DFT results

Compound & System & Functional & Remark & q(EF = E_VBM), Si [e] & Stable charge state at the Si CBM [e] \\
\hline
Si dangling bond (backed by two O and one Si) with added S near the interface of SiO2 on Si(110) & 1.4 Å from interface 1 on the amorphous SiO₂ side & hybrid DFT (HSE06) & one site in one model; shallow levels aren't counted; a lower structure may be missing; the passivant also bonds to other atoms & 1 & -1 \\